With DFT-HSE06, we obtain for Si5C (space group I-4m2) (+1.5% biaxial strain in the (001) plane) (remark: doubtful) a calculated band gap of 0.22 eV.
With DFT-PBEsol, we obtain for BeMn3Se4 (space group Cm) a magnetization M of 0.00 μB/atom.